Calculated properties

Within PBEsol, O interstitial at the Σ3 (112)[1-10] symmetric tilt grain boundary in CsCl-type IrAl (one solute atom per 0.88 nm²) (remark: not checked against measurements) is found to have a segregation energy for the energetically preferred site, interstitial solute in bulk IrAl as reference (negative = stable segregation) of -1.83 eV.

Within r²SCAN, interstitial F at the metastable form of the coincidence interface of IrAl(110) with O-terminated α-quartz SiO2(0001) (most stable interstitial site, one solute atom per 1.27 nm², matched at 10:6 surface cells, rotated by 0°, SiO2 strained by 1.4% and -0.6%) (remark: not checked against measurements; an idealized interface, with no sites tried inside the SiO2; the partner has distorted; the clean interface may be only metastable; the host has moments that may be an artifact) is found to have a segregation energy referenced to an interstitial site in bulk IrAl (negative values favor segregation) of -5.95 eV.